{"formula": "orthorhombic Zr3S", "sg": "Cmcm, no. 63", "xc": "PET-MAD-S 1.6 (machine-learned potential)", "remark": "without LO-TO splitting", "top optical phonon [cm-1]": 290}